Simulation summary

RPBE predicts that the (1 0 0) facet of rutile titanium(IV) oxide (film thickness 11.5 Å) (remark: doubtful: it includes the strain energy of another functional's geometry) has a surface energy of 0.37 J/m². In experiments on TiO2 (rutile, P42/mnm), the mean surface energy is 2.2 J/m² (anhydrous surface).